Computed values

chromium(II) bromide (C2/m), atomically thin sheet, 1 ML | PBE+D3(BJ) (remark: not the ground state) | conduction band minimum below the vacuum level: 4.30 eV
cadmium telluride, thin (10-10)-oriented layer, roughly 12 Å in thickness, outermost Te sites occupied by S | PBEsol | conduction band minimum below the vacuum level: 4.50 eV
B2AsSb (P-4m2), neutral Sb vacancy, 32-atom cell | PBE | net spin magnetisation per cell: 0.924 μ_B | maximum local spin moment: 0.150 μ_B
BiMn2O6Sb (R3) | PBEsol | maximum local spin moment: 3.649 μ_B